Li3Sc3Mo4S14 in P1 was studied in r2SCAN, where its density ρ equals 3.49 g cm⁻³, its energy above the lowest-energy combination of other phases equals 69 meV per atom and its cohesive energy (E_coh) equals 4.79 eV/atom.
Within r2SCAN, BaMg2Zn4 in I4/mmm is found to have a density ρ of 5.03 g cm⁻³, an energy above the lowest-energy combination of other phases of 42 meV per atom, a cohesive energy (E_coh) of 1.78 eV/atom and a Fermi-level density of states of 0.27 per eV per atom.
Within r2SCAN+rVV10, KSnSb in P6_3mc is found to have a density ρ of 4.31 g cm⁻³, an energy above the lowest-energy combination of other phases of -38 meV per atom and a cohesive energy (E_coh) of 2.82 eV/atom.
Within r2SCAN+D4, pilsenite (Bi4Te3) in R-3m is found to have a density ρ of 8.03 g cm⁻³, an energy above the lowest-energy combination of other phases of 15 meV per atom and a Fermi-level density of states of 0.006 per eV per atom. In experiments on Bi4Te3 (R-3m), the density is 8.45 g/cm³ (pilsenite).
La4Re6O19 in I23 was studied in r2SCAN, where its density ρ equals 8.84 g cm⁻³, its energy above the lowest-energy combination of other phases equals -11 meV per atom, its cohesive energy (E_coh) equals 6.43 eV/atom and its Fermi-level density of states equals 0.09 per eV per atom.
Within r2SCAN, YPtAsO6 in P312 is found to have a density ρ of 7.08 g cm⁻³, an energy above the lowest-energy combination of other phases of 52 meV per atom and a cohesive energy (E_coh) of 5.21 eV/atom.
Within r2SCAN+rVV10, AlB2-type vanadium diboride is found to have a density ρ of 5.20 g cm⁻³, an energy above the lowest-energy combination of other phases of -62 meV per atom, a cohesive energy (E_coh) of 6.63 eV/atom and a Fermi-level density of states of 0.39 per eV per atom. Experimentally, it has a density of 5.1 g/cm³ (hexagonal, theoretical density) and a cohesive energy of 438.2 kcal/mol (derived from formation enthalpy at 298 K).
Within r2SCAN, BeAl2GeN4 in I-4 is found to have a density ρ of 4.03 g cm⁻³, an energy above the lowest-energy combination of other phases of 32 meV per atom and a cohesive energy (E_coh) of 5.41 eV/atom.
Within r2SCAN+U, UWO6 in R-3 is found to have a density ρ of 7.22 g cm⁻³ and an energy above the lowest-energy combination of other phases of 56 meV per atom.
Within r2SCAN+U, NaCoO2 in P63mc is found to have a density ρ of 5.04 g cm⁻³ and an energy above the lowest-energy combination of other phases of 24 meV per atom.
Within r2SCAN+rVV10, CdZnAs4 in F222 is found to have a density ρ of 5.77 g cm⁻³, an energy above the lowest-energy combination of other phases of 29 meV per atom and a cohesive energy (E_coh) of 2.68 eV/atom.
LiBaAsSe3 in P-3 was studied in r2SCAN+D3, where its density ρ equals 4.74 g cm⁻³ and its energy above the lowest-energy combination of other phases equals 67 meV per atom.
KInTe2 in I4/mcm was studied in r2SCAN+rVV10, where its density ρ equals 5.01 g cm⁻³, its energy above the lowest-energy combination of other phases equals -93 meV per atom and its cohesive energy (E_coh) equals 3.03 eV/atom.
Within r2SCAN+rVV10, KBa2Ag3Te6 in Pmmn is found to have a density ρ of 6.34 g cm⁻³, an energy above the lowest-energy combination of other phases of -15 meV per atom, a cohesive energy (E_coh) of 3.45 eV/atom and a Fermi-level density of states of 0.09 per eV per atom.
Mg2VO3 in I4/mmm was studied in r2SCAN, where its density ρ equals 4.28 g cm⁻³, its energy above the lowest-energy combination of other phases equals 29 meV per atom and its cohesive energy (E_coh) equals 5.48 eV/atom.
Within r2SCAN+rVV10, ZnSb2 in P21/c is found to have a density ρ of 5.60 g cm⁻³, an energy above the lowest-energy combination of other phases of -20 meV per atom and a cohesive energy (E_coh) of 2.46 eV/atom.
Within r2SCAN, Na3VMn6Ga2As8 in P-3m1 is found to have a density ρ of 4.81 g cm⁻³, an energy above the lowest-energy combination of other phases of 104 meV per atom, a cohesive energy (E_coh) of 3.26 eV/atom and a Fermi-level density of states of 0.18 per eV per atom.
Within r2SCAN, Sc2Au3Ga5 in Cmc2_1 is found to have a density ρ of 9.57 g cm⁻³, an energy above the lowest-energy combination of other phases of 4 meV per atom, a cohesive energy (E_coh) of 3.81 eV/atom and a Fermi-level density of states of 0.25 per eV per atom.
Ti5InGaC3 in R3m was studied in PBEsol, where its density ρ equals 5.79 g cm⁻³, its energy above the lowest-energy combination of other phases equals 3 meV per atom and its Fermi-level density of states equals 0.30 per eV per atom.
Within r2SCAN+rVV10, Sr2Mg2O(BO3)2 in R-3m is found to have a density ρ of 2.95 g cm⁻³, an energy above the lowest-energy combination of other phases of 249 meV per atom and a cohesive energy (E_coh) of 5.91 eV/atom.
Within r2SCAN, Fe3Ag2Au3 in P4/mmm is found to have a density ρ of 13.11 g cm⁻³, a cohesive energy (E_coh) of 3.76 eV/atom and a Fermi-level density of states of 0.408 per eV per atom.
Within r2SCAN, SnBi2Sb2 in P-3m1 is found to have a density ρ of 7.83 g cm⁻³, an energy above the lowest-energy combination of other phases of 53 meV per atom, a cohesive energy (E_coh) of 2.54 eV/atom and a Fermi-level density of states of 0.24 per eV per atom.
NaBiTe2 in Fd-3m was studied in r2SCAN+rVV10, where its density ρ equals 6.30 g cm⁻³, its energy above the lowest-energy combination of other phases equals -60 meV per atom and its cohesive energy (E_coh) equals 2.81 eV/atom.
Ba4O3 in P63/mmc was studied in r2SCAN+rVV10, where its density ρ equals 5.71 g cm⁻³.